compound  symmetry  case  method  average DOS within approximately ±0.4 eV of the Fermi level [states/eV per atom]
WMoRuIr  #47  -  hybrid DFT (HSE06)  0.614
Mg2CuGa8  #65  point defect Si_Ga (site 1 of 3), 1 out of 24  DFT (r2SCAN)  0.345